DFT results

[r2SCAN+D4] rhombohedral bismuth selenide in No. 166: electron effective mass m* = 0.15 mₑ; vs lab value: electron mass = 0.15 m_e (trigonal, density-of-states)
[PBEsol] TaNbO5 in Pm (remark: doubtful): electron effective mass m* = 0.51 mₑ
[PBE] ordered Cd0.5Zn0.5Te in No. 160, -1% uniaxial strain along [11-20]: electron effective mass m* = 0.06 mₑ
[PBE] ZnSiP2 in I-42d, on the lattice of ZnGeP2: electron effective mass m* = 0.34 mₑ; vs lab value: unstrained ZnSiP2 (I-42d): electron mass = 0.11 m_e
[PBEsol] AlBN2 in No. 156, -1.5% biaxial strain in the (0001) plane: electron effective mass m* = 0.95 mₑ
[PBEsol] calcium fluoride (CaF2) in No. 62: electron effective mass m* = 0.54 mₑ
[PBE] ordered GeS0.25Se1.75 in No. 5, +1.5% biaxial strain in the (010) plane, other dimensions held (remark: doubtful): electron effective mass m* = 0.36 mₑ
[PBE] Pb4MgSe3Te2 in No. 8, +0.75% shear strain between [100] and [010] (remark: doubtful): electron effective mass m* = 0.21 mₑ